Simulation summary

a-InGaZnO₄ (cooling rate 3 K/ps), In atom (bonded to 5 O at 2.05 to 2.35 Å), no defects, quench #5; r2SCAN meta-GGA (remark: such values missed their lab check, which had only other elements; a learned potential made the glass); quadrupole coupling constant C_Q of ¹¹⁵In: -299 MHz; electric field gradient asymmetry parameter: 0.64